| Crystal | Space group | Functional | ΔE_mix vs. I4/m Rb2ZrCl4Br2 and I4/m K2ZrCl4Br2 [meV atom⁻¹] |
|---|---|---|---|
| KRbZrCl4Br2 | I-4 | PBEsol | 0.963 |